We ran PBEsol on the (11-20) surface of Cr2SbTe6 (P-31m) (14.0 Å thick film) (remark: not the ground state) and found that its magnetic moment is 0.5 μB/atom.
We ran HSE06+D3(BJ) on a 2D form of FeNiTe (P-3m1) (number of layers: 2) and found that its magnetic moment is 1.2 μB/atom.